First-principles data

LaAuAl3Ga3 (P4mm) | LDA (remark: doubtful: it includes the strain energy of another functional's geometry) | energy of mixing from LaAuGa6 and LaAuAl6 in the P4/mmm structure: -34.21 meV/atom